Calculated properties

HSE06 hybrid DFT gives Ge on Al's site next to Li on Al's site in wurtzite AlN (space group P63mc) (charge +1, spin 1, about C1 symmetry, nucleus: N with 3 Al at 1.89 to 1.90 Å and 1 Li at 2.30 Å, 3.45 Å from the atom with the most spin) (remark: the ground state is unsure) a ¹⁴N A-tensor eigenvalue of smallest magnitude of -6.58 MHz, a ¹⁴N HFC principal value A<sub>ii</sub> (second largest in magnitude) of -7.00 MHz, a largest-magnitude principal component of the nitrogen-14 hyperfine interaction of 44.5 MHz and a core contribution to A<sub>iso</sub>(¹⁴N) of -17.0 MHz.